Crystal	Space group	Case	Method	Remark	Conduction-band effective mass [m_e]
ScIn₂AlO₆	Cm	-	DFT-PBE	-	0.31
CsTlCl₃ (cesium thallium trichloride)	Fm-3m	+2% [110] uniaxial strain	DFT-PBEsol	-	0.24
ordered Sn₀.₂Si₀.₈C	I-4	-	GFN1-xTB (tight binding)	doubtful	0.44
Ca2ZrTiO6	P4/mmm	-	DFT-PBE	doubtful	0.67
Li₄TaBiNb₂O₁₂	R3	-	r2SCAN+D3(BJ)	-	2.40
Ta₂O₅ (tantalum pentoxide)	Pbam	-	DFT (LDA)	-	0.65
zinc-blende AlP	F-43m	+1.5% shear strain between [110] and [001]	DFT-PBEsol	doubtful	0.32
ScCu2InO4	P2/m	+1% biaxial strain in the (001) plane, other dimensions held	mBJ	-	0.73
spinel tin nitride	Fd-3m	at 6 GPa	DFT-r2SCAN	-	0.14
GaB₂N₂P	Amm2	using the AlB₂N₂P cell parameters	DFT (LDA)	-	0.33
ordered Sr₀.₅Ca₀.₅Cd₂P₂	C2/m	-	DFT-r2SCAN	-	0.13
HfZr₂O₆	C2	-	DFT-r2SCAN	-	0.62